{"formula": "CuAuSn", "sg": "I4/mmm", "case": "neutral Au-on-Cu antisite (AuCu), relative to the pure elements, supercell of 30 atoms", "xc": "DFT (LDA)", "remark": "doubtful: it includes the strain energy of another functional's geometry", "formation energy E_f [eV]": 0.1}
{"formula": "RuNiAl2", "sg": "Fm-3m", "case": "neutral missing Ru atom (VRu), relative to the pure elements, supercell of 32 atoms", "xc": "SevenNet-l3i5 (machine-learned potential)", "formation energy E_f [eV]": 0.9}
{"formula": "α-Mg", "case": "neutral Mg self-interstitial (Mg_i), relative to the pure elements, supercell of 36 atoms", "xc": "vdW-DF", "remark": "doubtful: it includes the strain energy of another functional's geometry", "formation energy E_f [eV]": 2.6}
{"formula": "SiO2", "sg": "P1", "case": "neutral interstitial F (F_i), O-rich environment, 24 atoms per supercell", "xc": "vdW-DF-C09", "remark": "doubtful: it includes the strain energy of another functional's geometry", "formation energy E_f [eV]": 0.0}